Calculations on Ni_{Al} in B3 AlAs (neutral defect with 3 unpaired electrons) with GGA-PBEsol yield a d(Ni–As) for the 4 closest As atoms of 2.34 Å and a stretching force constant between nickel and each of its 4 nearest arsenic atoms of 5.1 eV/Å².